DFT results

Co3Ni2Cu3 intermetallic (R3m) was studied in PET-OMat-S (machine-learned potential), where its shear modulus (Hill average) equals 77.75 GPa, its Young's modulus (Hill average) equals 203.2 GPa, its elastic constant C11 equals 314.5 GPa, its elastic constant C12 equals 125.7 GPa, its elastic constant C13 equals 94.32 GPa and its elastic constant C33 equals 320.4 GPa.

Within MACE-MPA-0 (machine-learned potential), the tantalum tungsten carbide Ta5WC6 (C2/m) is found to have a shear modulus (Hill average) of 196.3 GPa, a Young's modulus (Hill average) of 503.8 GPa, a Poisson's ratio (Hill average) of 0.283, a longitudinal speed of sound in a polycrystal of 6.688 km/s, a transverse speed of sound in a polycrystal of 3.677 km/s and an elastic Debye temperature of 547.6 K.

Within MACE-MPA-0 (machine-learned potential), the titanium molybdenum nitride TiMoN (I41md) is found to have a shear modulus (Hill average) of 93.04 GPa, a Young's modulus (Hill average) of 246.6 GPa, an elastic constant C11 of 483.8 GPa, an elastic constant C12 of 164.3 GPa, an elastic constant C13 of 189.5 GPa and an elastic constant C33 of 224.1 GPa.

AuCu3In intermetallic (Imma) was studied in PET-MAD-S 1.6 (machine-learned potential), where its shear modulus (Hill average) equals 37.17 GPa, its Young's modulus (Hill average) equals 100.7 GPa, its Poisson's ratio (Hill average) equals 0.355, its longitudinal speed of sound in a polycrystal equals 3.811 km/s, its transverse speed of sound in a polycrystal equals 1.809 km/s and its elastic Debye temperature equals 247.4 K.

TaIrCu3Ni intermetallic (R3m) was studied in SevenNet-l3i5 (machine-learned potential), where its shear modulus (Hill average) equals 55.60 GPa, its Young's modulus (Hill average) equals 152.0 GPa, its highest zone-centre vibration of the computed cell equals 385.0 cm⁻¹, its energy of mixing from TaIrCu4 and TaIrNi4 in the F-43m structure equals -7.734 meV/atom, its Poisson's ratio (Hill average) equals 0.366 and its longitudinal speed of sound in a polycrystal equals 4.410 km/s.

Within PET-OMat-S+D3(BJ) (machine-learned potential), CdSiPAs (I212121) is found to have a shear modulus (Hill average) of 35.72 GPa, a Young's modulus (Hill average) of 92.11 GPa, a Poisson's ratio (Hill average) of 0.289, a longitudinal speed of sound in a polycrystal of 5.124 km/s, a transverse speed of sound in a polycrystal of 2.790 km/s and an elastic Debye temperature of 329.2 K.

the ruthenium tantalum vanadium oxide Ru2TaVO8 (Imm2) was studied in MACE-MPA-0 (machine-learned potential), where its shear modulus (Hill average) equals 77.88 GPa, its Young's modulus (Hill average) equals 208.8 GPa, its highest zone-centre vibration of the computed cell equals 722.9 cm⁻¹, its Poisson's ratio (Hill average) equals 0.340, its longitudinal speed of sound in a polycrystal equals 6.781 km/s and its transverse speed of sound in a polycrystal equals 3.336 km/s.

Within MACE-MPA-0+D3(BJ) (machine-learned potential), YTeBr (Pmmn) is found to have a shear modulus (Hill average) of 14.54 GPa, a Young's modulus (Hill average) of 36.14 GPa and a Poisson's ratio (Hill average) of 0.243.

Mg2Au3Ag4 (C2/m) was studied in EAM (force field), where its shear modulus (Hill average) equals 23.28 GPa, its Young's modulus (Hill average) equals 64.69 GPa, its Poisson's ratio (Hill average) equals 0.389, its longitudinal speed of sound in a polycrystal equals 3.398 km/s, its transverse speed of sound in a polycrystal equals 1.446 km/s and its elastic Debye temperature equals 186.6 K.

ordered Sr3Hg2Sn0.5Ge1.5 (C2) was studied in PET-MAD-S 1.6 (machine-learned potential), where its shear modulus (Hill average) equals 21.30 GPa, its Young's modulus (Hill average) equals 53.71 GPa, its highest zone-centre vibration of the computed cell equals 164.9 cm⁻¹, its energy of mixing from Sr3Hg2Sn2 and Sr3Hg2Ge2 in the Immm structure equals 5.599 meV/atom, its Poisson's ratio (Hill average) equals 0.261 and its longitudinal speed of sound in a polycrystal equals 3.182 km/s.

Within LDA, the gallium lead bromide Ga2PbBr6 (R3) is found to have a shear modulus (Hill average) of 8.42 GPa, a Young's modulus (Hill average) of 22.34 GPa, an elastic constant C11 of 35.87 GPa, an elastic constant C12 of 14.86 GPa, an elastic constant C13 of 13.76 GPa and an elastic constant C33 of 35.71 GPa.

the scandium aluminum nitride Sc2AlN3 (I4/mmm) was studied in PET-OMat-S+D3(BJ) (machine-learned potential), where its shear modulus (Hill average) equals 164.9 GPa, its Young's modulus (Hill average) equals 394.4 GPa, its Poisson's ratio (Hill average) equals 0.196, its longitudinal speed of sound in a polycrystal equals 10.15 km/s, its transverse speed of sound in a polycrystal equals 6.242 km/s and its elastic Debye temperature equals 939.8 K.

La2PtSn2 intermetallic (C2/m) was studied in PET-OMAD-S (machine-learned potential), where its shear modulus (Hill average) equals 26.19 GPa, its Young's modulus (Hill average) equals 70.21 GPa, its Poisson's ratio (Hill average) equals 0.340, its longitudinal speed of sound in a polycrystal equals 3.478 km/s, its transverse speed of sound in a polycrystal equals 1.711 km/s and its elastic Debye temperature equals 192.2 K.

Within MACE-MPA-0 (machine-learned potential), ordered Cs0.5Rb0.5NaSe0.25S0.75 (I4mm) is found to have a shear modulus (Hill average) of 11.35 GPa, a Young's modulus (Hill average) of 29.06 GPa, a highest zone-centre vibration of the computed cell of 210.3 cm⁻¹, an energy of mixing from CsRbNa2S2 and CsRbNa2Se2 in the P4mm structure of 1.824 meV/atom, a Poisson's ratio (Hill average) of 0.280 and a longitudinal speed of sound in a polycrystal of 3.431 km/s.

Within MACE-MPA-0 (machine-learned potential), BiCaSbO6 (P312) is found to have a shear modulus (Hill average) of 43.70 GPa, a Young's modulus (Hill average) of 113.1 GPa, a highest zone-centre vibration of the computed cell of 601.3 cm⁻¹, an energy of mixing from CaBi2O6 and CaSb2O6 in the P-31m structure of 7.219 meV/atom, a Poisson's ratio (Hill average) of 0.294 and a longitudinal speed of sound in a polycrystal of 5.042 km/s.

Zr2NiPt intermetallic (Pmc21) was studied in MACE-MPA-0 (machine-learned potential), where its shear modulus (Hill average) equals 39.90 GPa, its Young's modulus (Hill average) equals 109.1 GPa, its highest zone-centre vibration of the computed cell equals 180.2 cm⁻¹, its Poisson's ratio (Hill average) equals 0.367, its longitudinal speed of sound in a polycrystal equals 4.377 km/s and its transverse speed of sound in a polycrystal equals 2.004 km/s.

Within PET-OMAD-S (machine-learned potential), TiRh2Al3 intermetallic (P4/mmm) is found to have a shear modulus (Hill average) of 85.80 GPa, a Young's modulus (Hill average) of 216.5 GPa, an elastic constant C11 of 266.2 GPa, an elastic constant C12 of 91.49 GPa, an elastic constant C13 of 112.3 GPa and an elastic constant C33 of 203.2 GPa.

Within MACE-MPA-0 (machine-learned potential), antiperovskite Na3TeH is found to have a shear modulus (Hill average) of 20.55 GPa, a Young's modulus (Hill average) of 49.38 GPa, an elastic constant C11 of 53.88 GPa, an elastic constant C12 of 14.39 GPa, an elastic constant C44 of 21.11 GPa and a Poisson's ratio (Hill average) of 0.201.

the rubidium magnesium chromium bromide RbMgCrBr6 (P312) was studied in PBEsol, where its shear modulus (Hill average) equals 7.23 GPa, its Young's modulus (Hill average) equals 18.85 GPa, its elastic constant C11 equals 34.33 GPa, its elastic constant C12 equals 13.51 GPa, its elastic constant C13 equals 10.12 GPa and its elastic constant C33 equals 17.29 GPa.

SnGe3Si3C (Pm) was studied in SevenNet-l3i5 (machine-learned potential), where its shear modulus (Hill average) equals 32.12 GPa, its Young's modulus (Hill average) equals 84.12 GPa, its highest zone-centre vibration of the computed cell equals 712.5 cm⁻¹, its energy of mixing from Ge4Si3C and Sn4Si3C in the R3m structure equals -14.58 meV/atom, its Poisson's ratio (Hill average) equals 0.309 and its Vickers hardness (empirical estimate) equals 4.851 GPa.

Within PET-OMat-S (machine-learned potential), Ti4TaAl5 intermetallic (P2/m) is found to have a shear modulus (Hill average) of 65.04 GPa, a Young's modulus (Hill average) of 165.1 GPa, a Poisson's ratio (Hill average) of 0.269, a longitudinal speed of sound in a polycrystal of 6.315 km/s, a transverse speed of sound in a polycrystal of 3.551 km/s and an elastic Debye temperature of 463.6 K.

Pt2ZnSi2 (C2/m) was studied in MACE-MPA-0 (machine-learned potential), where its shear modulus (Hill average) equals 50.33 GPa, its Young's modulus (Hill average) equals 135.7 GPa and its Poisson's ratio (Hill average) equals 0.349.

GaAlInBP4 (Pm) was studied in r²SCAN, where its shear modulus (Hill average) equals 52.65 GPa, its Young's modulus (Hill average) equals 131.7 GPa, its energy of mixing from InAl2BP4 and InGa2BP4 in the Amm2 structure equals 0.303 meV/atom, its Poisson's ratio (Hill average) equals 0.251, its Vickers hardness (empirical estimate) equals 7.949 GPa and its longitudinal speed of sound in a polycrystal equals 6.532 km/s.

Within SevenNet-0 (machine-learned potential), Ca3SbBr3 (Pm-3m) is found to have a shear modulus (Hill average) of 14.01 GPa, a Young's modulus (Hill average) of 36.97 GPa, an elastic constant C11 of 74.32 GPa, an elastic constant C12 of 14.05 GPa, an elastic constant C44 of 7.91 GPa and a Poisson's ratio (Hill average) of 0.320.

Within r²SCAN, the lanthanum yttrium nickel oxide LaY3Ni4O10 (Pm) is found to have a shear modulus (Hill average) of 66.90 GPa, a Young's modulus (Hill average) of 176.6 GPa, an energy of mixing from La2Ni2O5 and Y2Ni2O5 in the P42/m structure of 9.919 meV/atom, a Poisson's ratio (Hill average) of 0.320, a longitudinal speed of sound in a polycrystal of 6.362 km/s and a transverse speed of sound in a polycrystal of 3.273 km/s.

Within r²SCAN, LuSeH (P-6m2) is found to have a shear modulus (Hill average) of 71.66 GPa, a Young's modulus (Hill average) of 170.4 GPa, an elastic constant C11 of 186.4 GPa, an elastic constant C12 of 52.06 GPa, an elastic constant C13 of 35.90 GPa and an elastic constant C33 of 201.4 GPa.

Within PET-OMat-S (machine-learned potential), MnNi6Ga (P-6m2) is found to have a shear modulus (Hill average) of 68.94 GPa, a Young's modulus (Hill average) of 181.4 GPa, an elastic constant C11 of 268.0 GPa, an elastic constant C12 of 129.9 GPa, an elastic constant C13 of 93.63 GPa and an elastic constant C33 of 306.6 GPa.

HfAgAu3 (Amm2) was studied in PET-MAD-S 1.6 (machine-learned potential), where its shear modulus (Hill average) equals 21.57 GPa, its Young's modulus (Hill average) equals 61.18 GPa, its highest zone-centre vibration of the computed cell equals 153.3 cm⁻¹, its energy of mixing from HfAu4 and HfAg4 in the I4/mmm structure equals -13.69 meV/atom, its Poisson's ratio (Hill average) equals 0.418 and its longitudinal speed of sound in a polycrystal equals 3.099 km/s.

Within SevenNet-l3i5 (machine-learned potential), the manganese beryllium selenide MnBeSe2 (P-4m2) is found to have a shear modulus (Hill average) of 25.01 GPa, a Young's modulus (Hill average) of 67.06 GPa, a Poisson's ratio (Hill average) of 0.341, a longitudinal speed of sound in a polycrystal of 4.939 km/s, a transverse speed of sound in a polycrystal of 2.428 km/s and an elastic Debye temperature of 290.9 K.

Within MACE-MPA-0 (machine-learned potential), the hafnium nickel germanide Hf3NiGe2 (Pnma) is found to have a shear modulus (Hill average) of 64.52 GPa, a Young's modulus (Hill average) of 165.5 GPa, a Poisson's ratio (Hill average) of 0.282, a longitudinal speed of sound in a polycrystal of 4.292 km/s, a transverse speed of sound in a polycrystal of 2.364 km/s and an elastic Debye temperature of 300.9 K.

Within PBEsol, Zr2Sn intermetallic (P63/mmc) is found to have a shear modulus (Hill average) of 58.47 GPa, a Young's modulus (Hill average) of 150.3 GPa, an elastic constant C11 of 206.5 GPa, an elastic constant C12 of 96.69 GPa, an elastic constant C13 of 51.41 GPa and an elastic constant C33 of 239.1 GPa.

Within PET-OMAD-S (machine-learned potential), SnGePbSi5 (Cm) is found to have a shear modulus (Hill average) of 31.21 GPa, a Young's modulus (Hill average) of 80.72 GPa, a highest zone-centre vibration of the computed cell of 437.1 cm⁻¹, a Poisson's ratio (Hill average) of 0.293, a longitudinal speed of sound in a polycrystal of 4.786 km/s and a transverse speed of sound in a polycrystal of 2.588 km/s.